Q: What does HISS+SOC give for the (001) surface of LiBaGaP2 (space group C2/m) (8.3 Å film)?
A: The valence band maximum below the vacuum level is 3.5 eV.

Q: What does PET-OMat-S (machine-learned potential) give for Ti on the Ta site in Ta2Pt9Al (space group P4/mmm) (1 in every 4 substituted)?
A: The substitution energy E_sub is -1.0 eV.

Q: What does HISS give for a HgZnS2(010) slab (space group Cm) (3.9 Å slab)?
A: The computed bandgap is 3.2 eV.

Q: What does PBEsol give for As substituting for Te (next to 1 Cd, 2 Mg and 1 Zn) in MgCdZn2Te4 (space group Pm) (6.25% As) (remark: doubtful)?
A: The net spin magnetization integrated over the cell is 0.272 μB and the largest single-site spin moment (m_max) is 0.050 μB.

Task: estimate the PBEsol result for SrLa5Au6 (space group Cmmm) (remark: without LO-TO splitting).
Answer: highest-frequency Γ mode without LO–TO splitting 130 cm⁻¹

Q: What does HSE06 give for a sheet of W3Mo2S10?
A: The a-axis lattice constant is 3.156 Å, the b-axis lattice constant is 27.33 Å and the vertical height h between the lowest and highest atoms is 3.112 Å.

Task: estimate the r2SCAN result for N on the O site in Ba3SnO (space group Imma) (1 in every 6 substituted).
Answer: a-axis lattice constant 7.738 Å, b-axis lattice constant 10.96 Å, length of lattice vector c 7.769 Å, average of the 6 shortest interatomic distances from the doping site 2.705 Å and atomic volume change ΔΩ/Ω0 0.674 %

Task: estimate the r2SCAN+SOC result for a neutral Ga-on-Sb antisite (site 1 of 2) in Ga8N3P3Sb2 (space group Pm) (32-atom cell, from the pure elements) (remark: doubtful: it includes the strain energy of another functional's geometry).
Answer: energy of formation 0.5 eV